DFT results

rock-salt TiN (Fm-3m), -1.5% biaxial strain in the (001) plane by DFT (LDA) → lowest zone-center optical phonon frequency (negative if imaginary) 532.6 cm⁻¹
Au1 Zn1 (Fd-3m) by DFT (r2SCAN) (remark: without LO-TO splitting) → highest Γ-point phonon frequency 138 cm⁻¹